| compound | space group | case | theory | result |
|---|---|---|---|---|
| CsBeF3 | P212121 | (001) surface, 12.9 Å film | PBEsol | mean NN distance 1.817 Å; slab thickness between the outermost nuclei 10.43 Å; minimum interatomic distance 1.510 Å |
| tetragonal MnCo8 | I4/mmm | (001) facet, 3.5 Å film | r2SCAN | mean NN distance 2.416 Å; slab thickness between the outermost nuclei 2.443 Å; minimum interatomic distance 2.380 Å |
| orthorhombic GdSeO3Cl | Pnma | (010) facet, 3.5 Å film | PBEsol | mean NN distance 1.974 Å; slab thickness between the outermost nuclei 2.569 Å; minimum interatomic distance 1.713 Å |
| CaIn2Ir4Sn4 | - | film, in (001) orientation,, about 14 Å thick (on the ordered crystal's own axes), with Ga for the outermost Sn | PBEsol | mean NN distance 2.607 Å; distance between the outermost atomic planes 13.04 Å; substituent–host NN distance in the slab 2.486 Å |
| monoclinic Y2NiF8 | C2/m | (110) facet, 11.0 Å film | HSE06 | mean NN distance 2.044 Å; slab thickness between the outermost nuclei 10.77 Å; minimum interatomic distance 1.912 Å |
| monoclinic CdZn2O3 | Cc | (010) facet, 10.1 Å film | HSE06 | mean NN distance 1.964 Å; slab thickness between the outermost nuclei 8.403 Å; minimum interatomic distance 1.856 Å |
| tetragonal Sc2InAlN4 | P4mm | (110) facet, 11.1 Å film | HSE06 | mean NN distance 2.106 Å; slab thickness between the outermost nuclei 9.142 Å; minimum interatomic distance 1.992 Å |
| InGa4PSb4 | R3m | (11-20) surface, 6.4 Å film | r2SCAN | mean NN distance 2.588 Å; slab thickness between the outermost nuclei 5.238 Å; minimum interatomic distance 2.369 Å |
| MgRhZn | I4/mmm | (001) surface, 6.8 Å film | r2SCAN | mean NN distance 2.598 Å; slab thickness between the outermost nuclei 4.846 Å; minimum interatomic distance 2.522 Å |
| BiAsS3 | Pnma | (001) surface, 13.0 Å film | HSE06 | mean NN distance 2.415 Å; slab thickness between the outermost nuclei 11.92 Å; minimum interatomic distance 2.285 Å |
| Ti2InN | R-3m | (11-20) surface, 4.6 Å film | r2SCAN | mean NN distance 2.226 Å; slab thickness between the outermost nuclei 3.371 Å; minimum interatomic distance 1.933 Å |
| Ti4AlGeN2 | P-6m2 | (11-20) surface, 7.4 Å film | r2SCAN | mean NN distance 2.176 Å; slab thickness between the outermost nuclei 6.179 Å; minimum interatomic distance 1.936 Å |
| Al2NP | R3m | (11-20) surface, 3.5 Å film | r2SCAN | mean NN distance 1.918 Å; slab thickness between the outermost nuclei 2.615 Å; minimum interatomic distance 1.795 Å |
| HfZrNb2Sn2 | I4mm | (100) surface, 6.0 Å film | r2SCAN | mean NN distance 2.859 Å; slab thickness between the outermost nuclei 4.361 Å; minimum interatomic distance 2.669 Å |
| monoclinic Pb2Sn2SeTe3 | C2/m | (100) facet, 21.8 Å film | r2SCAN | mean NN distance 3.027 Å; slab thickness between the outermost nuclei 22.02 Å; minimum interatomic distance 2.902 Å |
| orthorhombic Cd2ZnS2Te | Imm2 | (100) facet, 6.2 Å film | HSE06 | mean NN distance 2.464 Å; slab thickness between the outermost nuclei 4.873 Å; minimum interatomic distance 2.308 Å |
| orthorhombic BaAg5Zn2 | Immm | (010) facet, 11.4 Å film | r2SCAN | mean NN distance 2.698 Å; slab thickness between the outermost nuclei 10.12 Å; minimum interatomic distance 2.530 Å |
| tetragonal MgAu7Al2 | I4/mmm | (110) facet, 4.3 Å film | r2SCAN | mean NN distance 2.571 Å; slab thickness between the outermost nuclei 3.462 Å; minimum interatomic distance 2.491 Å |
| trigonal Co2AuCuSn4 | P-3m1 | (10-10) facet, 10.5 Å film | r2SCAN | mean NN distance 2.551 Å; slab thickness between the outermost nuclei 9.145 Å; minimum interatomic distance 2.503 Å |
| tetragonal LaCoBC | P4/nmm | (001) facet, 7.7 Å film | PBEsol | mean NN distance 1.938 Å; slab thickness between the outermost nuclei 4.965 Å; minimum interatomic distance 1.515 Å |
| AuZn | P213 | (001) surface, 7.5 Å film | r2SCAN | mean NN distance 2.565 Å; slab thickness between the outermost nuclei 5.684 Å; minimum interatomic distance 2.539 Å |
| alpha-RhBi2 | - | (001) facet, 9.3 Å film | r2SCAN | mean NN distance 2.662 Å; slab thickness between the outermost nuclei 7.462 Å; minimum interatomic distance 2.605 Å |
| KNaNbOF5 | P4/nmm | (100) surface, 11.9 Å film | r2SCAN | mean NN distance 2.050 Å; slab thickness between the outermost nuclei 11.58 Å; minimum interatomic distance 1.724 Å |
| orthorhombic AgInHfS3 | Cmcm | (010) facet, 7.5 Å film | PBEsol | mean NN distance 2.509 Å; slab thickness between the outermost nuclei 5.800 Å; minimum interatomic distance 2.376 Å |